According to r2SCAN+rVV10, C14H18Cl2N2O2 (space group P-1) has a N 2p PDOS per atom integrated over occupied states of 3.9, an occupied N 2p band center relative to the valence band maximum of -8.24 eV, a Cl 3p PDOS per atom integrated over occupied states of 5.7 and an occupied Cl 3p band center relative to the valence band maximum of -1.57 eV.
According to r2SCAN+rVV10, C10H6Cl2N2O2 (space group No. 14) has a C 2p PDOS per atom integrated over occupied states of 2.5, an occupied C 2p band center relative to the valence band maximum of -5.54 eV, a H 1s PDOS per atom integrated over occupied states of 0.6, an occupied H 1s band center relative to the valence band maximum of -6.07 eV, an O 2p PDOS per atom integrated over occupied states of 4.2 and an occupied O 2p band center relative to the valence band maximum of -6.00 eV.
According to r2SCAN, Pd4AuBi (space group No. 12) has a Bi 6p PDOS per atom integrated over occupied states of 3.0 and an occupied Bi 6p band centre relative to EF of -4.50 eV.
At the r2SCAN level, Ba2Au4AlSi3 (space group No. 115) shows a Ba 5p PDOS per atom integrated over occupied states of 6.0, an occupied Ba 5p band centre relative to EF of -13.18 eV, an Au 5d PDOS per atom integrated over occupied states of 9.6, an occupied Au 5d band centre relative to EF of -5.25 eV, an Al 3p PDOS per atom integrated over occupied states of 2.4 and an occupied Al 3p band centre relative to EF of -3.35 eV.
At the r2SCAN level, Ag3ZnSn (space group No. 11) shows a Sn 5p PDOS per atom integrated over occupied states of 3.1 and an occupied Sn 5p band centre relative to EF of -2.91 eV.
According to r2SCAN, BaZrGe2O7 (space group No. 5) has a Ge 4p PDOS per atom integrated over occupied states of 1.0, an occupied Ge 4p band center relative to the valence band maximum of -3.79 eV, an O 2p PDOS per atom integrated over occupied states of 5.1 and an occupied O 2p band center relative to the valence band maximum of -2.02 eV.
At the r2SCAN+rVV10 level, Na3PTe4 (space group No. 217) shows a P 3p PDOS per atom integrated over occupied states of 3.2, an occupied P 3p band centre relative to EF of -5.62 eV, a Te 5s PDOS per atom integrated over occupied states of 1.8, an occupied Te 5s band centre relative to EF of -10.59 eV, a Te 5p PDOS per atom integrated over occupied states of 4.6 and an occupied Te 5p band centre relative to EF of -2.10 eV.
At the r2SCAN level, Pt7Ga2Sn (space group No. 139) shows a Sn 5s PDOS per atom integrated over occupied states of 1.4, an occupied Sn 5s band centre relative to EF of -8.35 eV, a Sn 5p PDOS per atom integrated over occupied states of 2.5 and an occupied Sn 5p band centre relative to EF of -5.14 eV.
According to r2SCAN, La4Zn2GaAl (space group No. 166) has a La 5d PDOS per atom integrated over occupied states of 2.4, an occupied La 5d band centre relative to EF of -1.66 eV, a La 4f PDOS per atom integrated over occupied states of 0.2, an occupied La 4f band centre relative to EF of -0.91 eV, a Zn 3d PDOS per atom integrated over occupied states of 9.9 and an occupied Zn 3d band centre relative to EF of -7.23 eV.
At the r2SCAN+rVV10 level, Ba4SiBr4 (space group No. 12) shows a Ba 5p PDOS per atom integrated over occupied states of 5.9, an occupied Ba 5p band center relative to the valence band maximum of -14.09 eV, a Si 3p PDOS per atom integrated over occupied states of 4.5, an occupied Si 3p band center relative to the valence band maximum of -0.37 eV, a Br 4p PDOS per atom integrated over occupied states of 5.8 and an occupied Br 4p band center relative to the valence band maximum of -4.86 eV.
At the r2SCAN+rVV10 level, LaSbOTe2 (space group No. 129) shows a Te 5p PDOS per atom integrated over occupied states of 4.4 and an occupied Te 5p band centre relative to EF of -2.32 eV.
At the r2SCAN level, MnAg2Au8 (space group No. 12) shows a Mn 3d PDOS per atom integrated over occupied states of 5.4, an occupied Mn 3d band centre relative to EF of -3.60 eV, an Ag 4d PDOS per atom integrated over occupied states of 9.9, an occupied Ag 4d band centre relative to EF of -4.59 eV, an Au 5d PDOS per atom integrated over occupied states of 9.8 and an occupied Au 5d band centre relative to EF of -4.46 eV.
At the r2SCAN+U level, BiCoRuO6 (space group No. 149) shows a Ru 4d PDOS per atom integrated over occupied states of 5.5, an occupied Ru 4d band centre relative to EF of -4.43 eV, an O 2p PDOS per atom integrated over occupied states of 4.9 and an occupied O 2p band centre relative to EF of -3.61 eV.
According to r2SCAN, ZrRh2In2 (space group No. 164) has an In 5p PDOS per atom integrated over occupied states of 2.1 and an occupied In 5p band centre relative to EF of -3.00 eV.
At the r2SCAN level, Cm4TiO4Se4 (space group C2/m) shows a Cm 6d orbital occupancy per atom of 1.4, a centre of the filled Cm 6d band with respect to the valence band maximum of -3.40 eV, a Cm 5f orbital occupancy per atom of 7.1, a centre of the filled Cm 5f band with respect to the valence band maximum of -2.10 eV, a Ti 3d PDOS per atom integrated over occupied states of 2.2 and an occupied Ti 3d band center relative to the valence band maximum of -3.33 eV.
According to r2SCAN, LaYV2O8 (space group No. 119) has a V 3d PDOS per atom integrated over occupied states of 2.9, an occupied V 3d band center relative to the valence band maximum of -2.87 eV, an O 2p PDOS per atom integrated over occupied states of 4.8 and an occupied O 2p band center relative to the valence band maximum of -1.81 eV.
At the r2SCAN+rVV10 level, C6H24B2CrN2 (space group No. 15) shows a B 2p PDOS per atom integrated over occupied states of 2.8, an occupied B 2p band center relative to the valence band maximum of -3.27 eV, a C 2p PDOS per atom integrated over occupied states of 3.0 and an occupied C 2p band center relative to the valence band maximum of -6.36 eV.
At the r2SCAN level, LaMg4Ge2 (space group No. 136) shows a Ge 4p PDOS per atom integrated over occupied states of 3.9 and an occupied Ge 4p band centre relative to EF of -2.69 eV.
According to r2SCAN, La2NiAl7 (space group No. 109) has an Al 3p PDOS per atom integrated over occupied states of 2.1 and an occupied Al 3p band centre relative to EF of -3.14 eV.
At the r2SCAN level, Mg2Pd4BiSb (space group R-3m) shows a Sb 5s PDOS per atom integrated over occupied states of 1.6, an occupied Sb 5s band centre relative to EF of -10.19 eV, a Sb 5p PDOS per atom integrated over occupied states of 3.7 and an occupied Sb 5p band centre relative to EF of -4.30 eV.
At the r2SCAN+rVV10 level, K2Sc2USe6 (space group C2/m) shows a K 3p PDOS per atom integrated over occupied states of 6.0, an occupied K 3p band center relative to the valence band maximum of -14.07 eV, a Sc 3d PDOS per atom integrated over occupied states of 1.6, a U 6d PDOS per atom integrated over occupied states of 2.4, a U 5f PDOS per atom integrated over occupied states of 2.9 and an occupied U 5f band center relative to the valence band maximum of -0.64 eV.
According to r2SCAN, Ba2Au17 (space group R-3m) has a Ba 5p PDOS per atom integrated over occupied states of 6.0, an occupied Ba 5p band centre relative to EF of -13.62 eV, an Au 5d PDOS per atom integrated over occupied states of 9.8 and an occupied Au 5d band centre relative to EF of -4.34 eV.
At the r2SCAN level, Ba2PdZn4Si3 (space group No. 115) shows a Si 3p PDOS per atom integrated over occupied states of 4.0 and an occupied Si 3p band centre relative to EF of -2.45 eV.
According to r2SCAN+rVV10, C19H14O3 (space group No. 2) has a C 2p PDOS per atom integrated over occupied states of 2.8, an occupied C 2p band center relative to the valence band maximum of -4.84 eV, a H 1s PDOS per atom integrated over occupied states of 0.7, an occupied H 1s band center relative to the valence band maximum of -5.62 eV, an O 2p PDOS per atom integrated over occupied states of 4.4 and an occupied O 2p band center relative to the valence band maximum of -3.78 eV.